Computed values

PBEsol on HSE06 geometries run on ordered Hf₀.₅Zr₀.₅O₂ (space group Pc, #7), Ta substituting for Hf (TaHf), polar orthorhombic phase, Hf and Zr in alternate (001) planes, charge -2, spin 1/2, about C1 symmetry, nucleus: Ta with 6 O at 2.06 to 2.36 Å, part of the defect and with the most spin (remark: transition-metal guests' couplings missed their lab check; this charge is never the stable one; the orbital term is left out, and may be large; the isotropic part lacks core polarization) finished: axial component b of the ¹⁸¹Ta hyperfine tensor (A∥ = A_iso + 2b) = 44.2 MHz
r²SCAN on HSE06 geometries run on monoclinic HfO₂ (space group P2₁/c, #14), Ta substituting for Hf paired with Sn substituting for Hf (TaHf–SnHf), charge 0, spin 1/2, about C1 symmetry, nucleus: Ta with 7 O at 1.92 to 2.21 Å, part of the defect, 3.45 Å from the atom with the most spin (remark: transition-metal guests' couplings missed their lab check; this charge is never the stable one; the orbital term is left out, and may be large; the isotropic part lacks core polarization; in a test radical the isotropic part was over 25% off the all-electron value) finished: axial component b of the ¹⁸¹Ta hyperfine tensor (A∥ = A_iso + 2b) = 9.84 MHz
r²SCAN on HSE06 geometries run on GaAs, Ta substituting for Ga (TaGa), charge +1, spin 1/2, about D2d symmetry, nucleus: Ta with 4 As at 2.50 Å, part of the defect and with the most spin (remark: transition-metal guests' couplings missed their lab check; the orbital term is left out, and may be large; the isotropic part lacks core polarization; in a test radical the isotropic part was over 25% off the all-electron value) finished: axial component b of the ¹⁸¹Ta hyperfine tensor (A∥ = A_iso + 2b) = -35.8 MHz